DFT results

optB88-vdW run on HgCdSe2 [P3m1], uniaxially strained by +2.4% along [1-100], zero transverse strain (remark: without LO-TO splitting) finished: top zone-centre optical mode = 166 cm-1